Computed values

formula; space group; case; functional; remark; result; observed
beta-cristobalite silica (110); #122; film 10.7 angstroms in thickness; PBE0@PBE; -; IP 10.0 eV; SiO2 (amorphous): ionisation energy = 9.4 eV
Sn2Nb; #70; -; PET-OMat-S (machine-learned potential); -; formation enthalpy -0.2 eV per atom; -
LiAgBi2I8; C2/m; -; r2SCAN; doubtful; average electron effective mass 0.39 m_0; -
TiSnSe4; P2/m; sheet, 1 layer; LDA; -; formation enthalpy -0.7 eV per atom; -
Bi2BrI5; #8; -; PET-OMAD-S+D3(BJ) (machine-learned potential); -; softest optical mode frequency at q = 0 (negative if unstable) 27.89 cm-1; -
rock-salt strontium oxide; #225; -; r2SCAN; -; orientationally averaged effective hole mass (harmonic average) 0.893 m_0; -
HfPbS3 (010); #62; film 7.6 angstroms in thickness; PBE; -; IP 6.3 eV; -
orthorhombic silver sulphate (010); -; film 5.7 angstroms in thickness; HSE06@PBE; -; IP 7.7 eV; -
Mo2Se3Te; #156; Bi(Se) defect (site 3 of 3), -1.5% biaxial strain in the (0001) plane, 1/12 doping; PET-OMat-S+D3(BJ) (machine-learned potential); -; substitution energy E_sub 1.7 eV; -
ScAlN2; P3m1; Si substituting for Al, 16.7% Si; B3LYP; doubtful; "net magnetic moment of the simulation cell (spin only) 0.111 μB; highest spin magnetic moment among all atomic sites 0.026 μB"; -
Sb2SSeTe; #160; isolated sheet, 1 monolayer; HSE06@PBE; doubtful; conduction band minimum below the vacuum level 4.7 eV; -
Ge2SiC; R3m; (11-20) surface, 3.5 Å film; PET-OMAD-S (machine-learned potential); -; surface energy per unit area 0.8 J m-2; -